First-principles data

When Pb8SeTe7 (C2/m, No. 12) (under uniaxial strain of -1.6% in the [010] direction) is calculated with GGA-PBE, the electron effective mass is 0.13 m₀.
We ran RPBE on K2Zn3P2Br2 (Ima2, No. 46) (applied [001]–[100] shear of +1.5%) and found that its electron effective mass is 0.29 m₀.